First-principles data

## aqueous cleavage of the Si-H bond of Si(OSiH3)3-H (a cluster model of silicon's native oxide) by two HF, reactants plus 3 explicit H2O, preformed etchant complex conc. 1 M, associative mechanism
ωB97M-V/C-PCM//B3LYP-D4 results
remark: this method missed its lab check
Gibbs free energy barrier at 25 °C (largest rise from the reactants or any preceding minimum): 105.8 kJ/mol
base-10 logarithm of the per-bond Eyring rate in s⁻¹ at 25 °C and a pre-associated etchant concentration of 1 mol L⁻¹: -5.7

## nonpolar o-phase (Pbcn) HfO2 (101) film with 7 layers of metal ions and vacuum on both sides, 4.9 x 5.7 x 5.2 Å reference cell for hkl, uncovered surfaces
r²SCAN+rVV10 results
remark: not checked against measurements
mean cation–anion bond length in cation layer 7 (numbered from the higher-vacuum-level side): 2.043 angstrom

## a-SiBCN (8 at.% H, Si28B24N54C8H10 supercell), reaction B-N + H2 → B-H + H-N of one molecule with one B-N bond, lowest obtained in a survey of bonds of the same type
r²SCAN+rVV10 results
remark: barely checked against measurements; the glass is a bond-switching model; this glass's gap and easiest reactions may be those of defects; probably about 0.2 eV too low, to judge by coupled cluster on molecules
saddle-point energy (isolated molecule + pristine glass taken as zero): 0.64 eV

## magnesium at the symmetric [1-10] tilt boundary Σ3 (112) of fcc aluminum, Al-site substitution, solute areal density 2.56 nm⁻²
r²SCAN results
remark: the solute changed the boundary's structure
minimum Mg-Al distance: 2.81 angstrom
expansion normal to the boundary relative to the clean boundary: -0.16 angstrom

## gaseous MoCl⁻, septet, anion of: molybdenum monochloride
ωB97X-D3(BJ) results
remark: a ground state's spin is unsure
energy of zero-point vibrations: 0.015 eV
harmonic wavenumber (ω_e): 242 1/cm

## antipolar Pbca Hf0.5Zr0.5O2 co-doped with 12.5% Y and 6.25% Ti on the cation sublattice and charge-compensated by 3.12% vacancies on the O sublattice, σ = 0, single SQS configuration, Hf13Zr13Y4Ti2O62
r²SCAN+rVV10 results
cell volume divided by the number of cation sites: 33.83 Å³

## amorphous InGaO_x (In/Ga = 1/1), In atom (bonded to 5 O; 2.97 Å from the defect) at interstitial H (charge +1; as a hydroxyl; nearest metals Ga at 2.4 Å, In at 2.6 Å, Ga at 2.9 Å, In at 3.0 Å and In at 3.2 Å)
LAK on r²SCAN geometries results
remark: such values missed their lab check, which had only other elements; a learned potential made the glass
¹¹⁵In nuclear quadrupole coupling constant (C_Q): 238 MHz

## mono-Cl-terminated Si(100)-(2×1) (one Cl bonded to each dimer atom), etch step (*Si)2(*SiCl)GeCl → the surface without it + GeCl2(g) (GeCl2 leaving, with its neighbour's Cl; Ge in place of the reacting Si atom), 1.18 nm² slab cell
RPBE//r²SCAN+rVV10 results
remark: r2SCAN+rVV10 missed its lab check on barriers; a spin crossing wasn't calculated; for the first to leave a perfect terrace; other bonds change too; the products lie above the transition state; the saddle covers only part of the step
largest cumulative energy rise from any state to a later one on the reaction and desorption pathway: 3.50 eV

## Ru(cyclo-CH2CHCHCHCHCH)(CO)3* → Ru(CO)3* + cyclo-CH2CHCHCHCHCH* on Ru(0001)
RPBE//rev-vdW-DF2 results
remark: the saddle is mainly another motion than the bond's breaking
activation energy from the adsorbed reactant: 0.01 eV

## SiH(CH3)3 on CH3-precovered Ir(111) (7.8 CH3/nm²), slab cell with a surface area of 1.03 nm²
rev-vdW-DF2 results
remark: this method missed its lab check on clean surfaces
adsorption energy ΔE_ads (exothermic negative): -0.30 eV

## Na–Au pair (neutral atoms, isolated), lowest potential curve found, separated-atom asymptote set to zero
scalar-relativistic MP2 results
remark: not checked against measurements
interatomic potential energy U(r) at r = 2 Å: -1.032 eV
interatomic potential energy U(r) at r = 2.2 Å: -2.105 eV

## rutile SnO2 (P42/mnm), Sc on Sn's site, charge -1, no free-carrier scattering, averaged over directions
PBEsol (partly with r²SCAN force constants) + T-matrix and Boltzmann transport results
remark: the same calculation in r2SCAN missed its lab check on dopants that give free carriers; the defect's scattering is probably a little low
lattice thermal conductivity κ_L (300 K, 1e17 defects/cm³): 38.4 W m⁻¹ K⁻¹
phonon heat conductivity for 1 × 10¹⁸ defects per cubic centimetre at 300 K: 38.3 W m⁻¹ K⁻¹
lattice thermal conductivity κ_l (300 K, 1e19 defects/cm³): 37.9 W m⁻¹ K⁻¹
κ_ph (T = 300 K, N_def = 1 × 10²⁰ cm⁻³): 34.4 W m⁻¹ K⁻¹
lattice thermal conductivity κ_L (300 K, 1e21 defects/cm³): 22.0 W m⁻¹ K⁻¹